First-principles data

C4Ta3Ti [R-3m] was studied in HISS, where its calculated bandgap equals 0.00 eV.